First-principles data

WHg2TlF6(0 0 1) surface [Immm], t_film = 9.7 Å by r2SCAN+SOC → surface energy γ 0.1 J/m²
Pd2Se3 [R-3c], neutral Pd vacancy, 30-atom cell by OFR2 → density of states within about 0.4 eV of the Fermi energy 0.521 states/eV per atom
Sc6Ga2O [Fm-3m] by r²SCAN → V/N 19 A^3/atom
Hf6PdSb [Pm-3] by r²SCAN → density of states within about 0.4 eV of the Fermi energy 0.886 states/eV per atom, shear modulus (VRH average) 58.39 GPa, Young's modulus (Voigt–Reuss–Hill average) 151.4 GPa, elastic stiffness constant C11 232.1 GPa, elastic stiffness constant C12 70.49 GPa, elastic stiffness constant C44 46.87 GPa